At the LAK with a full core hole on r2SCAN geometries level, an O atom (neighbours In at 2.12 Å (which has 5 O), In at 2.18 Å (5 O), In at 2.19 Å (5 O), In at 2.23 Å (6 O); 2.71 Å from the defect) at an O vacancy (charge +2; the missing O was bonded to 2 In, 1 Ga and 1 Zn; nearest metals In at 2.3 Å, In at 2.5 Å, Ga at 2.5 Å, Zn at 2.5 Å and In at 3.3 Å) in a-In–Ga–Zn–O with cation ratio In:Ga:Zn = 1:2:1 (spectrum broadened by 1 eV, photon energies calibrated using the experimental ZnO peak) (remark: not checked against measurements; a learned potential made the glass) shows a peak cross-section of the O K-edge absorption (1st of 3 peaks) of 0.88 Mb, a peak cross-section of the O K-edge absorption (2nd of 3 peaks) of 0.88 Mb and a peak cross-section of the O K-edge absorption (3rd of 3 peaks) of 0.65 Mb.
According to r2SCAN+rVV10, the band of the Ta-O stretch of OH bonded to Hf and Ta (one mode per cell) at the reacting site after the step Ta-O-H* + HfCl4 → Ta-O-HfCl3* + HCl (earlier: TaCl5 binds at O-H and loses Cl as HCl, then H2O replaces the grafted group's Cl with OH, releasing HCl (four times)) on α-cristobalite SiO2(101) surface with 4.9 single silanol groups per nm² (1.6 nm² surface cell) (remark: not checked against measurements; the product may have lower forms) has an infrared intensity (per cell, field normal to the surface) of 67 km/mol.
According to DD-r2SCAN, an oxygen–zinc divacancy (VO–VZn) in B4 zinc oxide (N↑ − N↓ equivalent to 1 μB at q = +1 and 0 μB at q = 0) (remark: the carrier changes its orbital on the way; such barriers missed their lab check, and real ones can be far lower) has a classical capture barrier from the configuration-coordinate curves (electron capture at charge +1) of 0.43 eV, a Marcus capture barrier (electron capture at charge +1) of 0.68 eV and a Marcus capture barrier (hole capture at charge 0) of 0.00 eV.
According to r2SCAN-D4/SMD//B3LYP-D4, HCl-mediated In–As bond scission in the InAs model cluster In(OH)2(H2O)-AsH2 in water (1 M pre-complexed etchant, +3 explicit H2O, new metal-ligand bond forms first) (remark: this method missed its lab check; includes the metal's uptake of water; the metal may hold too few waters) has a Gibbs energy of the first transition state relative to the separated reactants (In-Cl forms and In-O breaks, 25 °C) of -38.6 kJ/mol and a Gibbs energy of the product complex relative to the separated reactants (25 °C) of -22.7 kJ/mol.